Computed values

Formula & Case & Method & Remark & ¹¹⁵In quadrupolar coupling constant C_Q [MHz] \\
\hline
indium gallium oxide (amorphous, 2 In per 1 Ga) & In atom (bonded to 6 O; 3.56 Å from the defect) at an O vacancy holding one H (charge -1; as H on metal; the missing O was bonded to 1 In and 2 Ga; nearest metals In at 1.7 Å, Ga at 1.9 Å, Ga at 2.4 Å, In at 3.2 Å and Ga at 3.4 Å) & HSE06 on r2SCAN geometries & such values missed their lab check, which had only other elements; a learned potential made the glass; it may ionize in a larger cell; metals trap two of the electrons, and in HSE06 such forms are almost never as stable as charge +1 & 152 \\
indium zinc oxide (amorphous, 1 In per 5 Zn) & In atom (bonded to 4 O; to 5 O without the defect; 2.63 Å from the defect) at interstitial H (charge -1; as H on metal; nearest metals Zn at 1.7 Å, Zn at 1.7 Å, Zn at 2.6 Å, In at 2.6 Å and In at 3.3 Å) & LAK on r2SCAN geometries & such values missed their lab check, which had only other elements; a learned potential made the glass; usually not the lowest form at this charge; the sign means little, as η is near 1 & 147 \\